Calculated properties

SbAsP6 [R3]
functional: HSEsol
theoretical direct band gap: 1.394 eV

Bi6Cd4O13 [Amm2, #38], using the Ca4Bi6O13 cell parameters
functional: DFT-HSE06
theoretical direct band gap: 3.008 eV

HfTlKF6 [P312, #149]
functional: DFT-HSE06
theoretical direct band gap: 6.215 eV

CdPb3S2Se2 [R3m, #160], -3% [11-20] uniaxial strain
functional: r2SCANh+SOC
theoretical direct band gap: 1.138 eV
elastic strain energy: 2.498 meV per atom
uniaxial stress σ (positive in tension): -1.226 GPa